Calculated properties

compound & symmetry & method & density of states within about 0.2 eV of the Fermi level [states/eV per atom] \\
\hline
TiTaMoAl & P4mm & LDA+SOC & 0.512 \\